Calculated properties

titanium vanadium oxide (TiV2O7) (Pa-3, No. 205); r2SCAN+U; density 2.76 g/cm³; energy above competing phases -17 meV/atom